Formula, Space group, Theory, Remark, Result
C6H6AgN3O5, "P-1, no. 2", hybrid DFT (HSE06), -, computed minimum direct band gap 3.24 eV; bandgap calculated with spin–orbit coupling (SOC) 3.11 eV
Sc2Pt2Zn, "Immm, no. 71", DFT (r2SCAN), -, number of electrons in occupied 3d states per Sc atom 1.8; centroid of the occupied Sc 3d PDOS (EF = 0) -2.55 eV; number of electrons in occupied 5d states per Pt atom 9.0; centroid of the occupied Pt 5d PDOS (EF = 0) -3.98 eV; number of electrons in occupied 3d states per Zn atom 10; centroid of the occupied Zn 3d PDOS (EF = 0) -7.48 eV
CsTl2BrF2, "P2_1/m, no. 11", r2SCAN+rVV10, -, number of electrons in occupied 4p states per Br atom 5.5; Br 4p-band center vs. VBM (occupied states) -1.05 eV; number of electrons in occupied 2p states per F atom 5.7; F 2p-band center vs. VBM (occupied states) -2.66 eV
AuSnSe2, R-3m, DFT (r2SCAN), -, "plasma energy ħω_p 5.58 eV; Fermi-surface rms average of vF 11.5 ×10⁵ m/s; electrical resistivity times electron MFP 18.6 ×10⁻¹⁶ Ω m²; minimum plasma energy ħω_p 5.31 eV; ωp,max 5.71 eV; best-axis ρλ 17.8 ×10⁻¹⁶ Ω m²"
HfNi12Zn2Ga, P4/mmm, DFT (r2SCAN), "metallic, and in good metals electrons carry most of the heat", B/G ratio 2.25; speed of longitudinal sound waves 5.64 km s⁻¹; vt 2.98 km s⁻¹; Debye velocity 3.33 km s⁻¹; Debye temperature 440 K; theoretical minimum κL 1.3 W/mK
C9H6FeO8, "P-1, no. 2", r2SCAN+rVV10, -, number of electrons in occupied 3d states per Fe atom 6.8; Fe 3d-band center vs. VBM (occupied states) -2.68 eV; number of electrons in occupied 1s states per H atom 0.6; H 1s-band center vs. VBM (occupied states) -5.35 eV; number of electrons in occupied 2p states per C atom 2.3; C 2p-band center vs. VBM (occupied states) -6.01 eV
Cs2VCl4F2, "C2/m, no. 12", r2SCAN+U+rVV10, -, ⟨μ_spin(V)⟩ including induced moments 1 Bohr magnetons
Y8Co5, "P2_1/c, no. 14", DFT (r2SCAN), -, average Bader volume per Y atom 21.2 Å3; average Bader volume per Co atom 28.2 Å3
K4CaNp3O12, Im-3m, r2SCAN+U, -, magnetic moment per atom 0.00 μ_B/atom
TlPbO2Br, "P2_1/m, no. 11", r2SCAN+rVV10, -, number of electrons in occupied 6s states per Tl atom 0.9; Tl 6s-band center vs. VBM (occupied states) -5.76 eV; number of electrons in occupied 6p states per Tl atom 0.8; Tl 6p-band center vs. VBM (occupied states) -3.21 eV; number of electrons in occupied 6s states per Pb atom 1.8; Pb 6s-band center vs. VBM (occupied states) -5.61 eV
C16H12FNO3, P-1, r2SCAN+rVV10, -, electron effective mass along an axis tilted 7 degrees from [110] 2.9 m_0; me* along [1−10] 11 m_0
CdBeSe2, Pmc21, DFT (r2SCAN), -, 11 component of the elastic stiffness tensor in Voigt notation 93.5 GPa; 12 component of the elastic stiffness tensor in Voigt notation 42.8 GPa; 13 component of the elastic stiffness tensor in Voigt notation 32.4 GPa; 22 component of the elastic stiffness tensor in Voigt notation 110 GPa; 23 component of the elastic stiffness tensor in Voigt notation 44.4 GPa; 33 component of the elastic stiffness tensor in Voigt notation 124 GPa